{"formula": "ordered K0.5Na0.5PbBr3", "sg": "R3", "case": "+2.4% uniaxial strain parallel to [1-100]", "xc": "PBEsol", "static dielectric constant": 16}
{"formula": "V2YLaO8", "sg": "I-4", "case": "(100) biaxial strain, ε = -3%", "xc": "r2SCAN", "static dielectric constant": 17}